DFT results

a free-standing (110) film of 6 cation layers cut from rutile (P42/mnm) TiO2, 2×1 cell, bare, doped with 1 La for Ti and 1 interstitial H per 38 Å² cell, dopants in the middle layers | r2SCAN+rVV10 (remark: not checked against measurements; the k-mesh can miss a band edge) | ionisation energy (face with the higher vacuum level): 7.77 eV | ionisation energy (face with the lower vacuum level): 5.99 eV | electron affinity (face with the higher vacuum level): 6.75 eV | electron affinity (face with the lower vacuum level): 4.96 eV | computed band gap (counting any surface states): 1.03 eV
interstitial hydrogen in amorphous InGaZnO4 quenched at 270 K/ps, 168-atom sample no. 7, Fermi level at the conduction band minimum, against ½H2 | DD-PBE0 (remark: a learned potential made the glass; not checked against measurements; includes a lasting rearrangement of the glass) | formation energy at the most stable site (charge -1, as a hydroxyl beside two trapped electrons): -0.04 eV
4H-silicon carbide (space group #186), defect pair of substitutional vanadium on the silicon site and substitutional arsenic on the silicon site, on the hexagonal site of Si and the quasi-cubic site of Si, net spin 1 μB at charge +1 and 2 μB at charge 0 | DD-r2SCAN (remark: such values missed their lab check) | vertical emission energy if radiative (electron capture at charge +1): 1.52 eV | vertical photoionization energy (electron release from charge 0): 2.27 eV | vertical emission energy if radiative (hole capture at charge 0): 1.23 eV | vertical photoionization energy (hole release from charge +1): 1.98 eV
reaction of H3O⁺(aq) with the SiO2 model cluster SiF3-OSi(OH)3 that hydrolyzes the Si–O bond, 6 further explicit waters, etchant at 1 mol/L, associative path | B3LYP-D4/C-PCM (remark: this method missed its lab check; probably too high, as the hydronium must stay beside the bond) | Gibbs energy rise at 25 °C (between the two points that set ωB97M-V's barrier): 32.9 kJ/mol
amorphous Mo2C with one added Pt atom, relaxed from the largest voids, mean over sites | PBEsol on r2SCAN geometries (remark: the same calculation in r2SCAN missed its lab check; a learned potential made the glass; other atoms move most in some hops; single hops understate the barrier to diffusion) | barrier of the easiest single hop: 2.08 eV | solution energy at the easiest hop's saddle (against bulk Pt): 2.72 eV
isolated GaN(10-10) slab of 6 cation planes built from the P6_3mc wurtzite phase, 2×1 cell, bare, doped with 1 Y for Ga per 33 Å² cell, dopants in the second cation layer | PBEsol on r2SCAN+rVV10 geometries (remark: the same calculation in r2SCAN+rVV10 missed its lab check) | segregation energy from the film's middle (negative if favorable): -0.209 eV per Y
an As dangling bond (backed by two Ga and one As) with Se in place of the As near the interface of Al2O3 on As-terminated GaAs(001), 1.2 Å into the GaAs from interface 2, the lower As-terminated (001) face of GaAs against Al2O3 | TASK (remark: one site in one model; shallow levels aren't counted) | stable charge with the Fermi level at the VBM of GaAs: 0.00 e | stable charge with the Fermi level at the CBM of GaAs: -2 e
gaseous P(NEt2)2(OH), name: bis(diethylamino)(hydroxy)phosphine | ωB97M-V without VV10//ωB97X-D3(BJ) (remark: not checked against measurements) | mean static electronic polarizability: 22.0 Å³